Computed values

Crystal, Symmetry, System, Functional, Result
GaAlY6N2, Fm-3m, shear strain of +6.75% between the [110] and [001] directions, r²SCAN, density of states within about 0.2 eV of the Fermi energy 0.383 states/eV per atom; strain energy 20.84 meV/atom; tangential stress 4.581 GPa
Zn2Sr3Ba, P4mm, -, AM05, density of states within about 0.2 eV of the Fermi energy 0.831 states/eV per atom
Ag2GeTe3, Imm2, -, PBEsol, density of states within about 0.2 eV of the Fermi energy 0.223 states/eV per atom; Hill shear modulus 13.68 GPa; aggregate Young's modulus Y (VRH) 37.53 GPa; polycrystalline Poisson's ratio ν (Hill average) 0.371; polycrystalline P-wave velocity 3.304 km/s; transverse sound velocity vt of the polycrystalline aggregate 1.494 km/s
W2TaB6, R-3m, -, mBEEF, density of states within about 0.2 eV of the Fermi energy 0.297 states/eV per atom